An O atom (bonded to 2 In and 1 Ga; 3.25 Å from the defect) at interstitial H (charge +1; as a hydroxyl; nearest metals Ga at 2.4 Å, Ga at 2.6 Å, In at 2.7 Å, Ga at 2.9 Å and Ga at 3.6 Å) in non-crystalline In-Ga oxide of metal composition In:Ga = 1:5 was studied in r2SCAN (remark: not checked against measurements; a learned potential made the glass; without the cell's charged background, about 0.2 eV higher per unit of positive charge; with the core hole its sign may differ), where its ΔEB(O 1s, initial state) with respect to the pristine-film O average equals -0.21 eV and its initial-state O 1s core-level shift (CLS) from the same atom's binding energy in the pristine structure equals 0.08 eV.

Within scalar-relativistic CCSD(T), a free pair of neutral boron and zirconium atoms (lowest electronic state found, head-on collision, vs. center-of-mass energy) (remark: not checked against measurements) is found to have a distance of closest approach at 1 eV of 1.495 Å, a distance of closest approach at 3 eV of 1.409 Å, a distance of closest approach at 10 eV of 1.239 Å, a distance of closest approach at 30 eV of 1.036 Å, a distance of closest approach at 100 eV of 0.799 Å and a distance of closest approach at 300 eV of 0.577 Å.

Within transition-state theory on HSE06-D3(BJ)//r²SCAN+rVV10, an inhibitor layer of imidazole (bound by imidazole → imidazole*) on non-crystalline SiO2 with 4.1 surface OH groups per square nanometer (1.45 nm² supercell, coverage of 0.7 molecules/nm²) (remark: r2SCAN+rVV10 missed its lab check on layers' densities and losses; one patch of a glass that a learned potential made; the slab has a lower form; this layer may not form) is found to have a decadic logarithm of the molecular desorption rate constant in s⁻¹ at 150 °C of 1.7, a decadic logarithm of the molecular desorption rate constant in s⁻¹ at 250 °C of 4.7, a decadic logarithm of the molecular desorption rate constant in s⁻¹ at 350 °C of 6.6 and a decadic logarithm of the molecular desorption rate constant in s⁻¹ at 450 °C of 8.0.

The reaction OH(surface) + HBr(g) → Br(surface) + H2O(g) on OH/H2O-terminated GaN(0001) (3:1, one ligand on every top Ga) after OH-to-Br exchange at 5.7 sites/nm² (A = 1.05 nm² per surface cell) was studied in HSE06//r²SCAN+rVV10 (remark: not checked against measurements; a rebuilt layer, which a real surface needn't reach; the polar slab has an unscreened field; the starting surface has a lower form), where its coverage-averaged reaction energy, 0 → this coverage equals -0.51 eV and its average reaction energy from 2.9 per nm² to this coverage equals -0.33 eV.